crystal & space group & system & method & result \\
\hline
orthorhombic RhSn2 & Cmce & biaxially strained by +2% in the (010) plane & HSE06 & mean density of states in a window of roughly ±0.4 eV centred on EF 0.296 states/eV per atom; elastic strain energy 10.19 meV per atom; average in-plane stress (tensile positive) 3.851 GPa \\
HfMoSn2Se8 & C2/m & -2.25% biaxial strain in the (010) plane & mBEEF & mean density of states in a window of roughly ±0.4 eV centred on EF 0.364 states/eV per atom; degree of spin polarisation around EF 45.67 %; maximum site-projected spin moment 1.863 μ_B \\